Computed values

formula  case  theory  remark  result
parallel bilayer of GaSe-type GaTe in AbbA BccB stacking  sites lettered from the bottom, anions in capitals  rev-vdW-DF2  not checked against measurements; sensitive to the choice of valence shells  vdW gap d_vdW (atomic plane to atomic plane) 3.403 Å
non-crystalline In-Ga oxide of metal composition In:Ga = 1:5  Ga atom (with a share of the trapped electrons; neighbours O at 1.90, 1.95 and 2.04 Å; nearest metal In at 2.66 Å; 2.61 Å from the defect) at interstitial H (charge -1; as a hydroxyl; nearest metals Ga at 2.4 Å, Ga at 2.6 Å, Ga at 2.7 Å, Ga at 2.7 Å and Ga at 2.8 Å)  DFT (r2SCAN)  a learned potential made the glass; metals trap two of the electrons, and in HSE06 such forms are almost never as stable as charge +1  defect-induced increase in the s-electron population of the atom's sphere 0.20
amorphous oxide with a metal composition of In:Ga:Zn = 2:1:1  O atom (bonded to 2 In and 1 Ga; 2.95 Å from the defect) at interstitial H (charge -1; as H on metal; nearest metals In at 1.8 Å, In at 2.7 Å, Zn at 2.8 Å, Zn at 2.9 Å and Zn at 3.5 Å)  DFT (r2SCAN)  such values missed their lab check; a learned potential made the glass; usually not the lowest form at this charge  nuclear quadrupole coupling constant C_Q of ¹⁷O 5.55 MHz; quadrupolar asymmetry parameter ηQ 0.21
diamond cubic Si  zinc–chromium complex (Zn_Si–Cr_i), charge 0, spin 2, about Cs symmetry, nucleus: Si with 3 Si at 2.34 to 2.36 Å, 1 Zn at 2.53 Å and 1 Cr at 2.61 Å, 2.61 Å from the atom with the most spin, mean of 2 alike  r2SCAN on HSE06 geometries  the isotropic part lacks core polarization  Si-29 contact hyperfine constant 18.4 MHz; ²⁹Si anisotropic hyperfine parameter b (with A∥ = a + 2b) 2.74 MHz
the reaction NiCp2(g) + 20 H2O(g) → Ni(s) + 10 CO2(g) + 25 H2(g)  -  optB88-vdW//rev-vdW-DF2  this method missed its lab check, putting depositions too far uphill  ΔE_rxn (electronic) 5.85 eV; reaction free energy at 200 °C with each gas at 1 bar -5.30 eV; reaction free energy at 300 °C with each gas at 1 bar -6.72 eV; reaction free energy at 400 °C with each gas at 1 bar -8.22 eV
reaction Ru(cymene)(chd)* → Ru(cyclo[C(CH(CH2)(CH3))CHCHC(CH3)CHCH])(chd)* + H* on Ru(10-15) precovered with 0.6 cymene per nm²  1.69 nm² cell, chd: 1,3-cyclohexadiene, cymene: p-cymene  r2SCAN+rVV10//rev-vdW-DF2  the same calculation in rev-vdW-DF2 missed its lab check on clean surfaces' barriers; an adsorbate's ring lies on the surface, and has nearly left its metal; it may split as it lands; the search may have missed a lower arrangement of the layer  Ea from the adsorbed reactant 0.62 eV
freestanding rutile-type TiO2 (P42/mnm) nanosheet with (110) faces and a thickness of 6 cation layers  2×1 cell, bare, doped with 1 N for O and 1 F for O per 38 Å² cell, dopants in the outermost cation layer  r2SCAN+rVV10  not checked against measurements  solution energy of nitrogen for host + HF + NH3 → N-doped host + H2O 1.116 eV per N; doping-induced shift of the dopant-side vacuum level relative to the far-side vacuum level -0.30 eV
InGaZnO4 (amorphous)  Zn atom (neighbours O at 1.90, 1.99 and 2.12 Å; H at 1.76 Å; nearest metal Ga at 2.86 Å; 1.76 Å from the defect) at an O vacancy holding one H (charge 0; as H on metal; the missing O was bonded to 1 Ga and 2 Zn; nearest metals Ga at 1.9 Å, Zn at 1.9 Å, Zn at 2.2 Å, Zn at 3.4 Å and Ga at 3.8 Å)  LAK on r2SCAN geometries  a learned potential made the glass; it may ionize in a larger cell; this form is never the stable one in HSE06  s-channel spin population in the atom's projector augmented-wave sphere 0.008 electrons; atomic p spin population (PAW sphere) 0.009 electrons; d-projected spin population within the atomic PAW sphere 0.006 electrons